Q: What does HSE06 give for the (11-20) facet of Pb2SnSTe2 (P3m1) (thickness t = 6.6 Å)?
A: The surface energy σ is 0.33 J/m².

Q: What does HSE06 give for CsRbH2Br4 (I422)?
A: The stiffness matrix element C44 is 3.81 GPa, the ν (Hill average) is 0.298, the aggregate compressional wave velocity V_P is 2.195 km s⁻¹, the polycrystalline shear wave velocity is 1.178 km s⁻¹ and the Debye temperature (elastic) is 120.8 K.